DFT results

Compound & Space group & System & Functional & Remark & Result \\
\hline
Rb2BrI & P4/mmm & - & GW (G₀W₀@PBE) & - & calculated band gap 5.20 eV \\
NaLaRu₂O₆ & P4/mmm & - & r²SCAN & doubtful: it includes the strain energy of another functional's geometry & formation energy -1.91 eV per atom \\
ZrHfSi₂ & Pmmm & - & PET-OMAD-S (machine-learned potential) & without LO-TO splitting & highest zone-center phonon frequency 348 cm⁻¹ \\
NaIO₂Cl₂ & Cmcm & - & SevenNet-0 (machine-learned potential) & - & formation energy -0.84 eV per atom \\
Ru2GeSi & P21 & - & GGA-PBEsol & - & formation energy -0.50 eV per atom \\
SiSb2O7 & P63/m & - & r²SCAN & - & formation energy -1.68 eV per atom \\
magnesium germanium nitride (MgGeN₂) & P3m1 & +1% biaxial strain in the (0001) plane & GGA-PBEsol & - & volume 12.2 Å³ per atom \\
K₂BiAsSnS₆ & P3 & - & HSE06@PBE & - & calculated band gap 1.87 eV \\
TiWN₂ & P4/mmm & on the lattice of TiNbN2 & r²SCAN & - & density of states within about 0.2 eV of the Fermi level 0.523 states/eV per atom \\
zincblende gallium(III) arsenide & - & +1% biaxial strain in the (001) plane & SevenNet-0 (machine-learned potential) & - & energy relative to the unstrained cell 1.219 meV/atom; mean in-plane stress, positive in tension 0.817 GPa \\
GeSn₄C₅ & R3m & - & PET-OMAD-S (machine-learned potential) & - & formation energy 0.87 eV per atom \\
W₂S₃Te & P3m1 & +1% uniaxial strain along [1-100], other dimensions held & rev-vdW-DF2 & - & hole mass (harmonic mean over directions) 0.846 m_e; energy relative to the unstrained cell 1.191 meV/atom; uniaxial stress, positive in tension 2.078 GPa \\